## amorphous SiO2 film surface with an areal OH density of 4.1/nm², reaction O-[C5H13O2Si]* + Hf(NEtMe)4 → O-Hf(NEtMe)3* + [C5H13O2Si]NEtMe (Hf(NEtMe)4 = tetrakis(ethylmethylamido)hafnium) at a full inhibitor layer of trimethoxy(propyl)silane (bound by Si(nPr)(OMe)3 + H* → SiC5H13O2* + CH4O; 2.8 per nm²), less one molecule per cell,, surface cell area 1.45 nm²
rev-vdW-DF2//r²SCAN+rVV10 results
remark: not checked against measurements; one patch of a glass that a learned potential made; the slab has a lower form
apparent activation energy relative to the separated reactants: 1.36 eV
reaction energy with the products still adsorbed, referenced to the separated reactants: 0.80 eV
net reaction energy with reactants and products at infinite separation: -0.41 eV